{"compound": "diffusion of the pair of substitutional Mg and a vacancy on Ni sites along the (011) twin boundary in MnP-type NiSi", "method": "r²SCAN", "remark": "not checked against measurements", "energy change on moving the defect from bulk NiSi to the boundary (negative if energetically favourable) [eV]": -0.94}